Simulation summary

| Compound | Symmetry | System | Theory | Result | experimental value |
|---|---|---|---|---|---|
| In2Nb3Br9 | C2/m | - | r2SCAN+rVV10 | calculated density 5.11 g/cm³; energy relative to competing phases 7 meV per atom; energy of cohesion 3.77 eV per atom | - |
| MgCN2 | R-3m | - | DFT (r2SCAN) | calculated density 2.46 g/cm³; energy relative to competing phases -317 meV per atom; energy of cohesion 5.48 eV per atom | - |
| trigonal CuGe₂ICl₂ | P3̄m1, No. 164 | - | r2SCAN+D4 | calculated density 4.05 g/cm³; energy relative to competing phases 51 meV per atom | - |
| orthorhombic radium barium niobium oxide (RaBaNb₂O₇) | Cmc2₁, No. 36 | - | DFT (r2SCAN) | calculated density 6.53 g/cm³; energy relative to competing phases 16 meV per atom; energy of cohesion 6.43 eV per atom | - |
| hexagonal Rb₂GeF₆ | P6₃mc, No. 186 | - | DFT (r2SCAN) | calculated density 4.05 g/cm³; energy relative to competing phases -63 meV per atom; energy of cohesion 4.19 eV per atom | - |
| cubic mercury indium sulfide (HgIn₂S₄) | Fd3̄m, No. 227 | - | DFT (r2SCAN) | calculated density 5.66 g/cm³; energy relative to competing phases -27 meV per atom; energy of cohesion 3.08 eV per atom | density = 5.79 g/cm³ (spinel, directly measured density) |
| rhombohedral Ti₃B₄N | R3̄m, No. 166 | - | DFT (r2SCAN) | calculated density 4.75 g/cm³; energy of cohesion 6.72 eV per atom; D(E_F) 0.335 per eV per atom | - |
| BeSO4 | P-43n | - | r2SCAN+rVV10 | calculated density 2.05 g/cm³; energy relative to competing phases 27 meV per atom; energy of cohesion 5.05 eV per atom | BeSO4 (tetragonal, I-4): density = 2.443 g/cm³ (298 K) |
| orthorhombic BiKOCl₂ | Cmcm, No. 63 | - | DFT (r2SCAN) | calculated density 2.69 g/cm³; energy relative to competing phases 363 meV per atom; energy of cohesion 3.10 eV per atom | - |
| Sc2FeH2 | I4/mmm | - | DFT (r2SCAN) | calculated density 3.94 g/cm³; energy relative to competing phases 156 meV per atom; energy of cohesion 3.82 eV per atom; D(E_F) 0.73 per eV per atom | - |
| orthorhombic ScRh₄Ir intermetallic | Cmmm, No. 65 | - | DFT (r2SCAN) | calculated density 12.37 g/cm³; energy of cohesion 5.91 eV per atom; D(E_F) 0.884 per eV per atom | - |
| orthorhombic sodium lithium beryllium fluoride (NaLiBeF₄) | Pnma, No. 62 | - | DFT (r2SCAN) | calculated density 2.54 g/cm³; energy relative to competing phases -1 meV per atom; energy of cohesion 4.72 eV per atom | - |
| TlYSe2 | R-3m | - | DFT (r2SCAN) | calculated density 6.43 g/cm³; energy relative to competing phases -48 meV per atom; energy of cohesion 4.43 eV per atom | TlYSe2 (monoclinic): density = 6.34 g/cm³ (X-ray) |
| orthorhombic Sn₂PbGeS₄ | Pmc2₁, No. 26 | - | DFT (r2SCAN) | calculated density 5.32 g/cm³; energy relative to competing phases 35 meV per atom; energy of cohesion 3.60 eV per atom | - |
| hexagonal calcium zinc germanide (CaZnGe) | P6̄m2, No. 187 | - | DFT (r2SCAN) | calculated density 4.52 g/cm³; energy relative to competing phases 19 meV per atom; energy of cohesion 3.08 eV per atom; D(E_F) 0.27 per eV per atom | - |
| Ag4Al3Si3O12Cl | P-43n | - | DFT (r2SCAN) | calculated density 3.90 g/cm³; energy relative to competing phases 18 meV per atom; energy of cohesion 5.47 eV per atom | - |
| tetragonal LiBO₂ | I4̄2d, No. 122 | - | DFT (r2SCAN) | calculated density 2.90 g/cm³; energy relative to competing phases -25 meV per atom; energy of cohesion 5.92 eV per atom | LiBO2 (P21/c): density = 2.18 g/cm³ |
| rhombohedral ZrSnB₂O₆ | R3̄, No. 148 | - | DFT (r2SCAN) | calculated density 4.48 g/cm³; energy relative to competing phases 81 meV per atom; energy of cohesion 6.46 eV per atom | - |
| tetragonal YTeSe | P4/nmm, No. 129 | - | optB86b-vdW | calculated density 6.29 g/cm³; energy relative to competing phases 115 meV per atom; D(E_F) 0.17 per eV per atom | - |
| orthorhombic CuC₄N₃ | Pmn2₁, No. 31 | - | r2SCAN+D4 | calculated density 2.16 g/cm³; energy relative to competing phases 483 meV per atom | - |
| rhombohedral calcium magnesium tantalum oxide (CaMgTa₂O₆) | R3, No. 146 | - | DFT (r2SCAN) | calculated density 7.33 g/cm³; energy relative to competing phases 212 meV per atom; energy of cohesion 6.57 eV per atom; D(E_F) 0.26 per eV per atom | - |
| tetragonal GaZn₂SbN₄ | I4̄, No. 82 | - | DFT (r2SCAN) | calculated density 6.31 g/cm³; energy relative to competing phases 31 meV per atom; energy of cohesion 3.60 eV per atom | - |
| orthorhombic Be₂Zr₂SiB | Cmmm, No. 65 | non-spin-polarized | DFT (r2SCAN) | calculated density 5.02 g/cm³; energy of cohesion 5.64 eV per atom; D(E_F) 0.285 per eV per atom | - |
| C15 Pt₂Ca | Fd3̄m, No. 227 | - | DFT (r2SCAN) | calculated density 12.76 g/cm³; energy relative to competing phases -99 meV per atom; energy of cohesion 5.51 eV per atom; D(E_F) 0.68 per eV per atom | - |
| SrTe2O6 | P3 | - | DFT (r2SCAN) | calculated density 5.47 g/cm³; energy of cohesion 4.19 eV per atom | - |
| rhombohedral Bi₂Sb₂Te₂S | R3̄m, No. 166 | - | rev-vdW-DF2 | calculated density 7.14 g/cm³; energy relative to competing phases 5 meV per atom; D(E_F) 0.02 per eV per atom | - |
| hcp Ga | - | - | DFT (r2SCAN) | calculated density 6.44 g/cm³; energy of cohesion 2.68 eV per atom; D(E_F) 0.38 per eV per atom | Ga (Cmce): cohesive energy = 272 kJ/mol (sublimation enthalpy at 298 K); Ga (complex, Cmce): density = 5.91 g/cm³ (298 K) |
| TiTaH3 | R3m | - | DFT (r2SCAN) | calculated density 9.05 g/cm³; energy of cohesion 4.28 eV per atom; D(E_F) 0.328 per eV per atom | - |
| monoclinic CsNbP₂O₈ | C2/m, No. 12 | - | DFT (r2SCAN) | calculated density 3.40 g/cm³; energy relative to competing phases -23 meV per atom; energy of cohesion 5.67 eV per atom | - |
| tetragonal Sc₂Ru intermetallic | I4/mmm, No. 139 | - | DFT-PBEsol | calculated density 5.50 g/cm³; D(E_F) 0.24 per eV per atom | - |
| K3BAs2 | R-3c | - | r2SCAN+rVV10 | calculated density 2.38 g/cm³; energy of cohesion 3.00 eV per atom | K3BAs2 (monoclinic, C2/c): density = 2.464 g/cm³ (calculated from X-ray cell) |
| orthorhombic rubidium selenide (Rb₂Se₃) | Cmc2₁, No. 36 | - | r2SCAN+rVV10 | calculated density 4.10 g/cm³; energy relative to competing phases -39 meV per atom; energy of cohesion 2.92 eV per atom | - |